Computed values

CaCoSi (P4/nmm) | r2SCAN+rVV10 | 11 component of the elastic stiffness tensor in Voigt notation: 174 GPa | 12 component of the elastic stiffness tensor in Voigt notation: 44.8 GPa | 13 component of the elastic stiffness tensor in Voigt notation: 32.8 GPa | 33 component of the elastic stiffness tensor in Voigt notation: 27.8 GPa | 44 component of the elastic stiffness tensor in Voigt notation: 42.1 GPa | 66 component of the elastic stiffness tensor in Voigt notation: 87.2 GPa
monoclinic La2MnScSe6 (No. 14) | r2SCAN+rVV10 | 46 component of the elastic stiffness tensor in Voigt notation: 1.6 GPa
monoclinic Pt2Sr2Zn3 (No. 12) | r²SCAN | 44 component of the elastic stiffness tensor in Voigt notation: 51.0 GPa | 55 component of the elastic stiffness tensor in Voigt notation: 29.1 GPa | 66 component of the elastic stiffness tensor in Voigt notation: 25.8 GPa | 15 component of the elastic stiffness tensor in Voigt notation: -5.1 GPa | 25 component of the elastic stiffness tensor in Voigt notation: 8.3 GPa | 35 component of the elastic stiffness tensor in Voigt notation: 13.0 GPa
triclinic Cr2Fe3MnO24P6 (No. 1) | r2SCAN+U | 45 component of the elastic stiffness tensor in Voigt notation: -3.2 GPa | 46 component of the elastic stiffness tensor in Voigt notation: 8.4 GPa | 56 component of the elastic stiffness tensor in Voigt notation: 17.6 GPa
PdPtS2 (Pmmm) | r²SCAN | 44 component of the elastic stiffness tensor in Voigt notation: 17.8 GPa | 55 component of the elastic stiffness tensor in Voigt notation: 22.2 GPa | 66 component of the elastic stiffness tensor in Voigt notation: 10.2 GPa
orthorhombic AgS4ScTi (No. 74) | r²SCAN | 44 component of the elastic stiffness tensor in Voigt notation: 33.3 GPa | 55 component of the elastic stiffness tensor in Voigt notation: 36.7 GPa | 66 component of the elastic stiffness tensor in Voigt notation: 17.2 GPa
rhombohedral O8PbSe2Tl2 (No. 166) | r2SCAN+rVV10 | 11 component of the elastic stiffness tensor in Voigt notation: 65.1 GPa | 12 component of the elastic stiffness tensor in Voigt notation: 44.6 GPa | 13 component of the elastic stiffness tensor in Voigt notation: 33.4 GPa | 33 component of the elastic stiffness tensor in Voigt notation: 71.3 GPa | 44 component of the elastic stiffness tensor in Voigt notation: 16.4 GPa | 14 component of the elastic stiffness tensor in Voigt notation: 1.0 GPa
SrPtRhO6 (P312) | r²SCAN | 11 component of the elastic stiffness tensor in Voigt notation: 201 GPa | 12 component of the elastic stiffness tensor in Voigt notation: 111 GPa | 13 component of the elastic stiffness tensor in Voigt notation: 69.0 GPa | 33 component of the elastic stiffness tensor in Voigt notation: 104 GPa | 44 component of the elastic stiffness tensor in Voigt notation: 42.0 GPa | 15 component of the elastic stiffness tensor in Voigt notation: 12.7 GPa
hexagonal C2GaNNb4 (No. 187) | r²SCAN | 11 component of the elastic stiffness tensor in Voigt notation: 400 GPa | 12 component of the elastic stiffness tensor in Voigt notation: 111 GPa | 13 component of the elastic stiffness tensor in Voigt notation: 155 GPa | 33 component of the elastic stiffness tensor in Voigt notation: 347 GPa | 44 component of the elastic stiffness tensor in Voigt notation: 136 GPa
Y2Co2Si2C (C2/m) | r²SCAN | 11 component of the elastic stiffness tensor in Voigt notation: 249 GPa | 12 component of the elastic stiffness tensor in Voigt notation: 49.6 GPa | 13 component of the elastic stiffness tensor in Voigt notation: 58.9 GPa | 22 component of the elastic stiffness tensor in Voigt notation: 249 GPa | 23 component of the elastic stiffness tensor in Voigt notation: 105 GPa | 33 component of the elastic stiffness tensor in Voigt notation: 221 GPa
RhV4S8 (P-1) | r²SCAN | 44 component of the elastic stiffness tensor in Voigt notation: 55.1 GPa | 55 component of the elastic stiffness tensor in Voigt notation: 47.5 GPa | 66 component of the elastic stiffness tensor in Voigt notation: 42.1 GPa | 14 component of the elastic stiffness tensor in Voigt notation: 4.1 GPa | 15 component of the elastic stiffness tensor in Voigt notation: 9.0 GPa | 16 component of the elastic stiffness tensor in Voigt notation: 4.6 GPa
hexagonal MnSi3Ta2 (No. 194) | r²SCAN | 11 component of the elastic stiffness tensor in Voigt notation: 389 GPa | 12 component of the elastic stiffness tensor in Voigt notation: 154 GPa | 13 component of the elastic stiffness tensor in Voigt notation: 129 GPa | 33 component of the elastic stiffness tensor in Voigt notation: 453 GPa | 44 component of the elastic stiffness tensor in Voigt notation: 157 GPa